First-principles data

FeRu5B12 [P-62m] by PBEsol → energy of formation -0.3 eV/atom
Pd6PH3 [P4mm, no. 99] by r2SCAN → energy of formation -0.2 eV/atom
Li6ZnO4 [P42/nmc] by r2SCAN → energy of formation -1.9 eV/atom
Rb5SnP3 [P21/c] by r2SCAN+rVV10 → energy of formation -0.5 eV/atom
W2AlO6 [P42/mnm, no. 136] by r2SCAN → energy of formation -2.5 eV/atom
MoTaCN [P3m1, no. 156] by r2SCAN → energy of formation -0.7 eV/atom
Hf2S [P63/mmc] by rev-vdW-DF2 → energy of formation -1.0 eV/atom
ReWB8 [P-6m2, no. 187] by r2SCAN → energy of formation -0.2 eV/atom
La2SrC6 [P21, no. 4] by r2SCAN → energy of formation -0.3 eV/atom
Nd2Xe5F46As6 [C2/m, no. 12] by r2SCAN+rVV10 → energy of formation -2.2 eV/atom
NiPaC2 [P4/nmm, no. 129] by r2SCAN → energy of formation -0.3 eV/atom
Ba3Te2O9 [P63/mmc, no. 194] by r2SCAN → energy of formation -2.2 eV/atom